First-principles data

Formula; Symmetry; Functional; Density of states within about 0.2 eV of the Fermi level [states/eV per atom]
cubic Pd7Zn; No. 225; DFT (r2SCAN); 1.465